Task: estimate the PET-MAD-S 1.6 (machine-learned potential) result for tetragonal Cd2ZnN2 (No. 139).
Answer: elastic constant C44 27.01 GPa, Poisson's ratio (Hill average) 0.343, longitudinal speed of sound in a polycrystal 4.789 km/s, transverse speed of sound in a polycrystal 2.343 km/s and elastic Debye temperature 322.1 K